When a 2D sheet of W$_{4}$Te$_{3}$S$_{5}$ is calculated with RPBE (remark: doubtful), the work function is 5.0 eV.
When the RuSeTe (100) surface (Pmn2$_{1}$) (3.9 Å thick film) is calculated with HSE, the work function is 4.8 eV.
We ran RPBE on the D019 Ti$_{3}$Sn (0001) surface (P6$_{3}$/mmc) (4.7 Å thick film) and found that its work function is 3.7 eV.
When the (001) surface of MoPt2-type VPt2 (Immm) (16.9 Å film) is calculated with LDA, the work function is 5.6 eV.
We ran PBE+D3(BJ) on a 2D sheet of Ta$_{3}$Br$_{8}$ (P$\bar{3}$m1) (N = 2 layers) and found that its work function is 4.1 eV.
We ran rev-vdW-DF2 on a sheet of Ti2CTe2 (I4/mmm) (3 layers) and found that its work function is 4.7 eV.
We ran LDA on the CsCl-type ScAg (110) surface (9.7 Å thick film) and found that its work function is 3.9 eV.
We ran vdW-DF-cx on a 2D sheet of Ta$_{2}$PdS$_{6}$ (C2/m) (N = 2 layers) and found that its work function is 5.6 eV.
When the delta-tungsten mononitride (11$\bar{2}$0) surface (P$\bar{6}$m2) (8.6 Å thick film) is calculated with GGA-PBE, the work function is 4.5 eV. Measurements on WN (phase not stated) find a work function of 5 eV (capacitor top electrode material).
We ran GGA-PBE on a (11$\bar{2}$0)-oriented surface of niobium hemicarbide (Nb$_{2}$C) (P$\bar{3}$m1) (7.8 Å thick film) and found that its work function is 3.4 eV.
When the (001) surface of MoCr2Si6 (C222) (12.9 Å film) is calculated with GGA-PBE (remark: doubtful), the work function is 4.3 eV.
We ran LDA on a (10$\bar{1}$0)-oriented slab of palladium (Pd) (t ≈ 9 Å, outermost Pd atoms replaced with Cu) and found that its work function is 5.1 eV.
We ran GGA-PBEsol on the Ru$_{2}$IrNi$_{2}$Al$_{5}$ (110) surface (P4mm) (8.4 Å thick film) and found that its work function is 4.9 eV.
When a sheet of TaSn2S5Se (Cm) (1 layer) is calculated with r²SCAN+rVV10 (remark: doubtful), the work function is 5.8 eV.
When the (010) surface of ScVSi2 (Pmc21) (5.0 Å film) is calculated with LDA, the work function is 3.6 eV.
We ran PBE+D3 on a 2D sheet of AuInSe$_{2}$ (R3m) (N = 2 layers) (remark: doubtful) and found that its work function is 4.2 eV.